{"formula": "AsOF", "sg": "Cc", "xc": "r2SCAN meta-GGA", "r2SCAN band gap without spin-orbit coupling [eV]": 4.65}
{"formula": "BaSc2Bi2", "sg": "I4/mmm", "xc": "r²SCAN+rVV10", "imaginary part of the dielectric constant due to interband transitions at 0.5 eV": 8.8, "imaginary part of the dielectric constant due to interband transitions at 0.75 eV": 6.5, "imaginary part of the dielectric constant due to interband transitions at 1 eV": 3.6, "imaginary part of the dielectric constant due to interband transitions at 1.25 eV": 4.2, "imaginary part of the dielectric constant due to interband transitions at 1.5 eV": 5.9, "imaginary part of the dielectric constant due to interband transitions at 2 eV": 11}
{"formula": "LaScNpO6", "sg": "P-31c", "xc": "HSE06 hybrid DFT", "calculated Eg (direct) [eV]": 3.94}
{"formula": "Pt3Cu4", "sg": "R-3", "xc": "r2SCAN meta-GGA", "ρλ along the worst axis [×10⁻¹⁶ Ω m²]": 12.5}
{"formula": "FeRh12B6", "sg": "Im-3", "xc": "r²SCAN+SOC", "spin contribution to the magnetization [T]": 0.40}
{"formula": "NaMgAl(SO4)3", "sg": "R3c", "xc": "r2SCAN meta-GGA", "zz component of the Na electric-field-gradient tensor in its principal axis system [×10²¹ V/m²]": -1.03, "sodium electric field gradient (EFG) asymmetry parameter": 0.00, "magnitude of e²qQ/h at the Na site [MHz]": 2.58, "max. NQR freq. (Na) [MHz]": 1.29, "zz component of the Mg electric-field-gradient tensor in its principal axis system [×10²¹ V/m²]": 0.34, "magnesium electric field gradient (EFG) asymmetry parameter": 0.00}
{"formula": "ZrAu6In", "sg": "C2/m", "xc": "r2SCAN meta-GGA", "number of 4d electrons per zirconium atom in filled states": 3.1, "zirconium 4d band centre (filled states only, Fermi level at zero) [eV]": -3.20, "number of 5d electrons per gold atom in filled states": 9.7, "gold 5d band centre (filled states only, Fermi level at zero) [eV]": -4.97, "number of 5s electrons per indium atom in filled states": 1.4, "indium 5s band centre (filled states only, Fermi level at zero) [eV]": -6.19}
{"formula": "Ti3NbAl2C2", "sg": "P3m1", "xc": "r2SCAN meta-GGA", "formation energy per atom [eV atom⁻¹]": -0.76}